Simulation summary

With r2SCAN+SOC, we obtain for D024 Pd₃Ti (P6₃/mmc) a D(E) averaged from about 0.4 eV below to about 0.4 eV above E_F of 0.452 states/eV per atom.
With MGGAC, we obtain for Ir₇Nb (Fm3̄m) a D(E) averaged from about 0.4 eV below to about 0.4 eV above E_F of 0.697 states/eV per atom.
With optB86b-vdW, we obtain for a neutral scandium vacancy in Cr₄TaSc (F4̄3m) (24-atom cell) a D(E) averaged from about 0.4 eV below to about 0.4 eV above E_F of 1.033 states/eV per atom.
Calculations on Al₁₀Cu₄Ru (I4/mmm) with r²SCAN yield a D(E) averaged from about 0.4 eV below to about 0.4 eV above E_F of 0.353 states/eV per atom.
With vdW-DF-cx, we obtain for Na substituting for W in WRh3 (P63/mmc) (1 in 6) a D(E) averaged from about 0.4 eV below to about 0.4 eV above E_F of 0.751 states/eV per atom.
With r2SCAN+D3(BJ)-ATM, we obtain for a substitutional platinum impurity at the palladium site (site 2 of 4) in Pd₉Y₂Te (P4/mmm) (1 in 36) a D(E) averaged from about 0.4 eV below to about 0.4 eV above E_F of 0.502 states/eV per atom.
With r²SCAN, we obtain for a substitutional titanium impurity at the zirconium site (site 3 of 4) in Zr₄HfC₂N₃ (I4mm) (1 in 20) a D(E) averaged from about 0.4 eV below to about 0.4 eV above E_F of 0.258 states/eV per atom.
Calculations on a substitutional bromine impurity at the tellurium site in Sc₃PTe (P2₁/m) (1 in 6) with rev-vdW-DF2 yield a D(E) averaged from about 0.4 eV below to about 0.4 eV above E_F of 0.849 states/eV per atom.
With HSE03+SOC, we obtain for Te substituting for P in V5P3 (P63/mcm) (1 in 12) a D(E) averaged from about 0.4 eV below to about 0.4 eV above E_F of 0.655 states/eV per atom.
Calculations on a substitutional cobalt impurity at the palladium site (12-fold site) in HgPd₅As (P4/mmm) (1 in 20) with r2SCAN+rVV10 yield a D(E) averaged from about 0.4 eV below to about 0.4 eV above E_F of 0.361 states/eV per atom, an electron spin polarization in an energy window around E_F of -6.61 %, a total spin magnetic moment of the cell of 2.024 Bohr magnetons and a largest atomic spin magnetic moment of 2.065 Bohr magnetons.
Calculations on a substitutional phosphorus impurity at the arsenic site (next to 4 Ti) in Fe₂Ti₂Ba₂As₄O (Fmmm) (1 in 12) with r²SCAN yield a D(E) averaged from about 0.4 eV below to about 0.4 eV above E_F of 0.614 states/eV per atom.
Calculations on a neutral silicon vacancy (site 2 of 3) in Ti₂NbSi₃C₆ (P3m1) (48-atom cell) with GGA-PBEsol yield a D(E) averaged from about 0.4 eV below to about 0.4 eV above E_F of 0.171 states/eV per atom.
With OFR2, we obtain for Pd₈Co (I4/mmm) a D(E) averaged from about 0.4 eV below to about 0.4 eV above E_F of 1.208 states/eV per atom, an electron spin polarization in an energy window around E_F of -24.38 % and a largest atomic spin magnetic moment of 2.199 Bohr magnetons.
With OFR2, we obtain for a neutral iridium vacancy in Ir₃La₈Te₄Se (R3̄m) (32-atom cell) a D(E) averaged from about 0.4 eV below to about 0.4 eV above E_F of 0.788 states/eV per atom.
With HISS, we obtain for Sc₆As₅Se (C2/m) a D(E) averaged from about 0.4 eV below to about 0.4 eV above E_F of 0.150 states/eV per atom.
With MS-B86bl, we obtain for a neutral rhodium antisite on the magnesium site (next to 8 Mg and 2 Rh) in Rh₃LaMg₉ (P1̄) (26-atom cell) a D(E) averaged from about 0.4 eV below to about 0.4 eV above E_F of 0.654 states/eV per atom.